First-principles data

HSE06 ΔSCF run on SiO2 on the polar planes of GaN, N atom (bonded to 1 Si at 1.88 Å and 3 Ga at 1.91 to 1.97 Å; bonded to the added Si; 1.5 Å into the GaN from the interface at the Ga face (0001) of GaN) at a Ga dangling bond (backed by three N) with Si in place of the Ga (charge 0; 0.6 Å into the GaN from the interface at the Ga face (0001) of GaN) in a stack (remark: atoms' shifts narrowly missed their lab check; one small model of the interface) finished: N 1s chemical shift relative to the same atom in the absence of the defect = 0.10 eV